Calculated properties

Compound, Symmetry, Case, Functional, ΔE_PBE vs. competing-phase mixture [meV atom⁻¹]
FeAl3 (iron trialuminide), "P42/mnm, No. 136", compare: mixture, PBE against the same mixture, -24
Rb2SrHfO4, "P2/c, No. 13", compare: mixture, PBE against the same mixture, 37